Crystal & System & Method & Remark & Result \\
\hline
adsorbed NiCl$_{2}$ on Si-terminated NiSi$_{2}$(111) carrying 7.8 pre-adsorbed H per nm² & 1.15 nm² surface supercell & rev-vdW-DF2 & the layer rearranges into a higher form than its reference, and a lower one may exist; it may split as it lands & shortest Ni–Si bond length between adsorbate and surface 2.36 angstrom; nearest-neighbor distance from adsorbate Ni to surface Ni 2.37 angstrom; shortest Cl–Si bond length between adsorbate and surface 2.26 angstrom; d$_{max}$(Ni-Cl) within the adsorbate 2.35 angstrom \\
Ni(PF$_{3}$) on δ-Ni$_{2}$Si(100) in the b < a < c setting, Ni-terminated, precovered with PF$_{3}$ (1.9 nm⁻²) & 1.05 nm² surface supercell & rev-vdW-DF2 & - & shortest Ni–Si bond length between adsorbate and surface 2.33 angstrom; nearest-neighbor distance from adsorbate Ni to surface Ni 2.38 angstrom; internal Ni-P bond length of the adsorbate 2.08 angstrom; internal F-P bond length of the adsorbate 1.58 angstrom \\